Within r²SCAN, TaMo5N9 in Cm is found to have a D_calc of 7.87 g/cm3, a formation energy with respect to competing phases of 9 meV/atom, an atomization energy per atom of 5.92 eV/atom and a DOS at the Fermi level of 0.14 per eV per atom.
MgNi2O4 in Imma was studied in r2SCAN+U, where its shear modulus equals 92 GPa and its Young's modulus (Y) equals 230 GPa.